Calculated properties

| crystal | case | theory | remark | result |
|---|---|---|---|---|
| gaseous ZrCpMe2 | name: (cyclopentadienyl)dimethylzirconium | ωB97M-V//ωB97X-D3(BJ) | not checked against measurements | IE_v 6.16 eV; IE_ad 5.93 eV; electron affinity (vertical) 0.16 eV |
| gaseous IrCp(C2Me2)(CO) | name: (2-butyne)(carbonyl)(cyclopentadienyl)iridium | B2GP-PLYP-D3(BJ)//ωB97X-D3(BJ) | not checked against measurements | IE_v 7.36 eV; IE_ad 6.93 eV; EA (adiabatic, to the rearranged anion) 0.14 eV; vertical detachment energy (VDE) of the structurally rearranged anion 1.95 eV |